Simulation summary

NaPdAg (space group F-43m) | HSE06 with spin-orbit coupling | energy distance of the closest Weyl or Dirac node from EF (HSE06) 0.49 eV | HSE06 separation of the Weyl nodes closest to the Fermi level 0.22 Å⁻¹ | min. Eg on a sphere around the nearest Weyl/Dirac node (HSE06) 0.056 eV | common logarithm of the number of conduction electrons per cubic centimetre at 300 K at the HSE06 level 21.2